Calculations on the zirconium titanium sulfide ZrTi3S8 [No. 166] (at 3 GPa) with r2SCAN meta-GGA yield a change in volume of -5.121 %. Calculations on C5Si2Sn [No. 82] with rev-vdW-DF2 yield a formation energy of 0.56 eV/atom. Calculations on MgCd2ZnO4 [Pmm2] with HSE06 hybrid DFT yield a calculated smallest direct gap of 1.922 eV. With DFT (PBEsol), we obtain for alpha-Ta2C [P-3m1] (+0.8% biaxial strain in the (11-20) plane) (remark: doubtful) a mean Fermi velocity of 3.974 10⁵ m/s. Calculations on GaInSSe [No. 6] with DFT (PBEsol) yield a volume of 28.2 Å³/atom. Calculations on the indium cobalt bismuth antimonide In4Co4BiSb3 [No. 215] with r2SCAN meta-GGA yield a volume of 19.8 Å³/atom. With DFT (PBEsol), we obtain for the scandium gold oxide ScAuO2 [No. 194] (-1% biaxial strain in the (0001) plane) a lattice constant a of 3.181 Å, a lattice constant c of 12.20 Å, a density of 8.509 g/cm³, a mean distance to the nearest neighbour of 2.054 Å, a shortest distance from Au to its first shell of neighbours of 2.039 Å and a longest distance from Au to its first shell of neighbours of 2.039 Å. With MACE-MPA-0 (machine-learned potential), we obtain for cubic Laves phase Cr2Nb a lowest optical phonon at the zone centre (negative if imaginary) of 147.2 cm⁻¹. Calculations on Mg2STe2Zn [No. 44] with DD-RSH-CAM yield a calculated band gap of 3.02 eV. With r2SCAN meta-GGA, we obtain for Mg2Pb2SeTe3 [No. 115] a calculated band gap of 1.27 eV. With DFT (PBEsol), we obtain for In3GaP2As2 [Cm] a calculated band gap of 0.15 eV. With r2SCAN meta-GGA, we obtain for the barium thallium vanadium oxide Ba2TlVO6 [No. 87] (remark: doubtful) a bulk modulus of 145 GPa. Calculations on NbPtAl intermetallic [No. 216] with PET-MAD-S 1.6 (machine-learned potential) yield a longitudinal speed of sound in a polycrystal of 5.139 km/s, a transverse speed of sound in a polycrystal of 2.625 km/s and an elastic Debye temperature of 331.2 K. With PET-OMat-S (machine-learned potential), we obtain for RhCuGa2 intermetallic [No. 119] a formation energy of -0.37 eV/atom. Calculations on the strontium zinc oxide Sr2ZnO3 [No. 71] with r2SCAN meta-GGA yield a formation energy of -2.45 eV/atom. With r2SCAN meta-GGA, we obtain for the tin lead oxide SnPb3O6 [No. 146] a bulk modulus of 26 GPa. Calculations on Bi4Ga4InP [No. 160] with PET-OMat-S (machine-learned potential) yield a shear modulus (Hill average) of 17.19 GPa, a Young's modulus (Hill average) of 44.55 GPa, an elastic constant C11 of 58.54 GPa, an elastic constant C12 of 25.13 GPa, an elastic constant C13 of 22.13 GPa and an elastic constant C33 of 71.97 GPa. With DFT (PBEsol), we obtain for Hf2Ag intermetallic [No. 139] a volume of 19.9 Å³/atom. Calculations on TiNiPd2 intermetallic [No. 123] with r2SCAN meta-GGA yield a volume of 13.7 Å³/atom. With DFT (PBEsol), we obtain for the cobalt boride CoB [No. 187] a lowest optical phonon at the zone centre (negative if imaginary) of 563.2 cm⁻¹. With TM, we obtain for Au2La2PSb [No. 156] (remark: doubtful: it includes the strain energy of another functional's geometry) a formation energy of -0.91 eV/atom. Calculations on the rubidium hafnium bromide Rb2HfBr6 [No. 87] with DFT-LDA yield a mean electronic relative permittivity of 3.573, a long-wavelength refractive index (mean over directions) of 1.890 and a birefringence (extraordinary less ordinary index) of -0.002. With PBEsol+SOC, we obtain for the tantalum titanium molybdenum phosphide TaTi2MoP4 [No. 25] a density of states within about 0.2 eV of the Fermi level of 0.656 states/eV per atom, a largest spin moment on one atom of 0.217 μB and a largest orbital moment on one atom, in size of 0.002 μB. With HLE17, we obtain for O3SbY [No. 160] a hole mass (harmonic mean over directions) of 2.645 m_e.